Simulation summary

rMS-RPBEl gives wurtzite AlN (space group P63mc) a calculated band gap of 4.38 eV. Experimentally, AlN (P63mc) has a band gap of 6.2 eV (wurtzite, 300 K, direct). DFT-PBEsol gives the potassium silver oxide KAgO2 (space group C2/c) ((001) plane strained biaxially by +1.5%) a lowest optical phonon at the zone centre (negative if imaginary) of 91.12 cm⁻¹, a mean electronic relative permittivity of 3.775 and a long-wavelength refractive index (mean over directions) of 1.943.